Simulation summary

compound  space group  case  theory  remark  result
ZrMoS4  P-6m2, hexagonal  +1.6% [0001] uniaxial strain, lateral dimensions fixed  PBE+D3(BJ)  -  mean distance to the nearest neighbour 2.486 Å; shortest distance from Zr to its first shell of neighbours 2.526 Å; longest distance from Zr to its first shell of neighbours 2.526 Å
HfZrO4  I41/a  -  DFT-PBE  doubtful: it includes the strain energy of another functional's geometry  energy relative to the I-4m2 structure 25.84 meV/atom
ordered Ge0.125Si0.875  Cmm2, orthorhombic  -  DFT-HSE06  -  calculated smallest direct gap 0.999 eV
CaTeO4  P6_222, hexagonal  -  PW91  -  hole mass (harmonic mean over directions) 3.759 m_e
ordered In0.75Sc0.25N  Pc, monoclinic  -  DFT-PBEsol  doubtful  hole mass (harmonic mean over directions) 0.421 m_e
ScGe2SbTe5  P3m1  -  DFT-PBE  -  hole mass (harmonic mean over directions) 0.132 m_e
V2W2Se7Te  P3m1, trigonal  lattice parameters set to Ta2W2Se7Te values  PBE+D3(BJ)  -  density of states within about 0.4 eV of the Fermi level 0.308 states/eV per atom; spin polarisation near the Fermi level -25.13 %; largest spin moment on one atom 0.918 μB
HgCu2  P-3m1  -  DFT (LDA)  -  density of states within about 0.2 eV of the Fermi level 0.304 states/eV per atom
W3GeSi5  Cm, monoclinic  under uniaxial strain of +1.5% in the [010] direction  DFT (LDA)  -  volume 13.6 Å³ per atom
KLaTiNbO6  F-43m, cubic  -  DFT-PBE  -  volume 12.7 Å³ per atom
ordered W0.5Mo0.5Si2  Cmme, orthorhombic  -  DFT-PBEsol  -  density of states within about 0.4 eV of the Fermi level 0.120 states/eV per atom
LaBiAl2O6  P-3m1  -  SevenNet-0 (machine-learned potential)  -  formation energy -2.54 eV per atom
Li5TaO5  C2/m  +1.5% uniaxial strain along [100]  rVV10  -  calculated band gap 3.68 eV
C  -  nanosheet, uniaxially strained in-plane by -1%, normal to a shortest lattice vector  DFT-PBE  -  work function 4.22 eV
ordered W0.25Mo0.75O3  -  nanosheet, under an in-plane biaxial strain of -1%  DFT-PBE  -  electron effective mass 0.58 electron masses
TaVNb2S8  -  nanosheet  DFT-PBE  -  lattice constant a 6.717 Å; lattice constant b 11.64 Å; mean distance to the nearest neighbour 2.435 Å; height between the outermost atoms 3.094 Å; shortest distance from S to its first shell of neighbours 2.407 Å; longest distance from S to its first shell of neighbours 2.486 Å
NaSbSeTe  -  nanosheet, -1.2% uniaxial strain along the shortest lattice vector  DFT-PBEsol  -  transverse strain in the plane 0.629 %
FeCo2Si6  P-3m1, trigonal  under uniaxial strain of +1% in the [0001] direction  DFT-PBE  -  density of states within about 0.2 eV of the Fermi level 0.527 states/eV per atom
Zr2Si4C3Ge3  P3m1, trigonal  -  PET-OMAD-S (machine-learned potential)  -  bulk modulus 106 GPa
Hf2Si2PI  P4mm  -  AM05  -  calculated band gap 0.00 eV
CoTe  P6_3/mmc, hexagonal  -  rSCAN  -  density of states within about 0.2 eV of the Fermi level 0.693 states/eV per atom; mean Fermi velocity 4.091 10⁵ m/s
NbW3Se6Te2  -  nanosheet  DFT (LDA)  doubtful  work function 5.02 eV
ordered Hg0.5Zn0.5S  P3m1, trigonal  under uniaxial strain of +1.6% in the [0001] direction  DFT-PBE  -  energy relative to the unstrained cell 1.669 meV/atom; uniaxial stress, positive in tension 1.463 GPa
Pb6S5Se  P-6m2, hexagonal  -  PET-MAD-S 1.6 (machine-learned potential)  -  volume 33.0 Å³ per atom
ordered Sn0.25Si0.75O2  P2/m, monoclinic  -  MACE-MPA-0+D3(BJ) (machine-learned potential)  -  bulk modulus 264 GPa
PdO  P6_3mc, hexagonal  -  TPSS  -  density of states within about 0.2 eV of the Fermi level 0.592 states/eV per atom; mean Fermi velocity 2.963 10⁵ m/s
cubic perovskite KNbO3  -  under uniaxial strain of +2.4% in the [111] direction  PET-MAD-S 1.6 (machine-learned potential)  -  lowest optical phonon at the zone centre (negative if imaginary) -229.2 cm⁻¹
antiperovskite Fe3GaN  Pm-3m  spins alternating (111) planes  revPBE  -  magnetic moment 0.00 μB per atom
MoSn2  I4/mmm  -  DFT-PBEsol  -  density 9.658 g/cm³; mean distance to the nearest neighbour 2.879 Å; lattice constant a 3.564 Å; lattice constant c 9.026 Å; mean distance from the Sn site to its 10 nearest neighbours 2.958 Å
In5AlN3Sb3  Pm, monoclinic  -  DFT (LDA)  -  density of states within about 0.4 eV of the Fermi level 0.227 states/eV per atom
Sr2CaTeO6  C2/m, monoclinic  -  SevenNet-0+D3(BJ) (machine-learned potential)  -  formation energy -2.54 eV per atom
YAg2  I4/mmm  -  DFT-PBE  -  volume 21.7 Å³ per atom